rVV10 gives C18H12As4 [P-1] (remark: doubtful: the cells may differ in a second way, such as a distortion that only some of them made, so their differences needn't come from the stated change) a formation energy of 0.2 eV/atom.
GGA-PBEsol gives Ag1 Au1 Cu1 In1 [F-43m] a formation energy of 0.0 eV/atom.
GGA-PBEsol gives Al1 Cu2 In1 S2 Se1 Te1 [P1] a formation energy of -0.5 eV/atom.
DFT-LDA predicts that Ag1 Ca2 Ni4 Sb3 [P-4m2] (remark: doubtful: it includes the strain energy of another functional's geometry) has a formation energy of -0.5 eV/atom.